formula, symmetry, theory, result
NaMgSbCl₆, P3̄1c, r2SCAN+rVV10, antimony 5s occupation number per atom 2.0; VBM-referenced center of mass of the occupied Sb 5s partial DOS -6.88 eV; antimony 5p occupation number per atom 1.9; chlorine 3p occupation number per atom 5.6; VBM-referenced center of mass of the occupied Cl 3p partial DOS -2.34 eV
Sr₂InSn₄, P2₁/m, r2SCAN meta-GGA, indium 5s occupation number per atom 1.3; occupied In 5s band center relative to the Fermi level -5.38 eV; indium 5p occupation number per atom 2.2; occupied In 5p band center relative to the Fermi level -3.06 eV; tin 5s occupation number per atom 1.6; occupied Sn 5s band center relative to the Fermi level -7.12 eV
Ho₇Co₄InGe₁₂, P4/m, r2SCAN meta-GGA, indium 5p occupation number per atom 2.1; occupied In 5p band center relative to the Fermi level -3.08 eV; germanium 4s occupation number per atom 1.4; occupied Ge 4s band center relative to the Fermi level -8.87 eV; germanium 4p occupation number per atom 2.8; occupied Ge 4p band center relative to the Fermi level -3.25 eV
Y₃Ni₄Ge₄, Immm, r2SCAN meta-GGA, germanium 4p occupation number per atom 3.2; occupied Ge 4p band center relative to the Fermi level -3.14 eV
Cu2MnTi3Se8, R-3m, r2SCAN meta-GGA, selenium 4p occupation number per atom 4.7; occupied Se 4p band center relative to the Fermi level -3.50 eV
LaInO3, R-3c, r2SCAN meta-GGA, indium 5p occupation number per atom 0.7; VBM-referenced center of mass of the occupied In 5p partial DOS -2.83 eV; oxygen 2p occupation number per atom 4.9; VBM-referenced center of mass of the occupied O 2p partial DOS -1.65 eV
MgAsS₃, C2/m, r2SCAN+rVV10, arsenic 4s occupation number per atom 1.4; VBM-referenced center of mass of the occupied As 4s partial DOS -12.37 eV; arsenic 4p occupation number per atom 2.8; sulfur 3p occupation number per atom 4.7; VBM-referenced center of mass of the occupied S 3p partial DOS -1.93 eV
Y2AgAuS4, P-6m2, r2SCAN+rVV10, silver 4d occupation number per atom 9.8; VBM-referenced center of mass of the occupied Ag 4d partial DOS -3.16 eV; yttrium 4d occupation number per atom 1.7; gold 5d occupation number per atom 9.6; VBM-referenced center of mass of the occupied Au 5d partial DOS -2.29 eV; sulfur 3p occupation number per atom 4.8
CeMn₃Cr₄O₁₂, Im3̄, r2SCAN+U, chromium 3d occupation number per atom 4.1; VBM-referenced center of mass of the occupied Cr 3d partial DOS -3.70 eV; oxygen 2p occupation number per atom 5.0; VBM-referenced center of mass of the occupied O 2p partial DOS -4.89 eV
Sr₂TbCu₂GaO₇, Ima2, r2SCAN+U, terbium 5d occupation number per atom 1.2; VBM-referenced center of mass of the occupied Tb 5d partial DOS -3.42 eV; copper 3d occupation number per atom 9.2; VBM-referenced center of mass of the occupied Cu 3d partial DOS -3.75 eV; gallium 4s occupation number per atom 0.5; VBM-referenced center of mass of the occupied Ga 4s partial DOS -5.62 eV
Li₂DyTmSe₄, P2/m, r2SCAN meta-GGA, dysprosium 5d occupation number per atom 1.9; thulium 5d occupation number per atom 1.8; selenium 4p occupation number per atom 4.9; VBM-referenced center of mass of the occupied Se 4p partial DOS -1.91 eV
ZrNb2Tc3, P4/mmm, r2SCAN meta-GGA, zirconium 4d occupation number per atom 3.0; occupied Zr 4d band center relative to the Fermi level -2.19 eV; niobium 4d occupation number per atom 4.1; occupied Nb 4d band center relative to the Fermi level -2.65 eV; technetium 4d occupation number per atom 6.2; occupied Tc 4d band center relative to the Fermi level -2.22 eV